First-principles data

Rh(acac)(cod) adsorbed on Rh(211) precovered with 1.1 acac per nm², 1.78 nm² cell, acac: acetylacetonate, cod: 1,5-cyclooctadiene by r2SCAN+rVV10//rev-vdW-DF2 (remark: the same calculation in rev-vdW-DF2 missed its lab check on clean surfaces; the slab's lower magnetic state isn't used) => adsorption energy E_ads (negative = bound) -4.20 eV, ΔΔE_ads vs. clean surface (positive = weaker binding) 0.06 eV
N₂ adsorbed at Ir(111) with 2.5 nm⁻² of pre-adsorbed Me-amd, 1.61 nm² cell, Me-amd: N,N'-dimethylacetamidinate by optB88-vdW//rev-vdW-DF2 (remark: the same calculation in rev-vdW-DF2 missed its lab check on clean surfaces) => adsorption energy E_ads (negative = bound) -0.62 eV
Si2Cl6 adsorbed on Co/Si-terminated CoSi(100) precovered with 13.7 Si per nm², 1.17 nm² cell by r2SCAN+rVV10//rev-vdW-DF2 (remark: the same calculation in rev-vdW-DF2 missed its lab check on clean surfaces; the slab's lower magnetic state isn't used) => adsorption energy E_ads (negative = bound) -0.62 eV
HCHO on O-precovered Ru(0001) (11.8 O/nm²), 1.02 nm² cell by rev-vdW-DF2 (remark: this method missed its lab check on clean surfaces) => adsorption energy E_ads (negative = bound) -0.51 eV, ΔΔE_ads vs. clean surface (positive = weaker binding) 0.88 eV
BH3 adsorbed on Mo(321) precovered with 3.0 (CH3)3CN per nm², 1.67 nm² cell by rev-vdW-DF2 (remark: this method missed its lab check on clean surfaces; the layer rearranges into a lower form than its reference; the search may have missed a lower arrangement of the layer) => adsorption energy E_ads (negative = bound) -3.12 eV
MoH2Cp2 adsorbed on Si-terminated tetragonal MoSi2(112) precovered with 4.8 CH3 per nm², 1.65 nm² cell by r2SCAN+rVV10//rev-vdW-DF2 (remark: the same calculation in rev-vdW-DF2 missed its lab check on clean surfaces) => adsorption energy E_ads (negative = bound) -0.50 eV
SiH3CH3 adsorbed on Co/Si-terminated CoSi2(110) by optB88-vdW//rev-vdW-DF2 (remark: the same calculation in rev-vdW-DF2 missed its lab check; some starts fell apart, so it may be short-lived) => adsorption energy E_ads (negative = bound) -0.37 eV, formation energy relative to CH₄(g), SiH₄(g) and H₂(g) -0.12 eV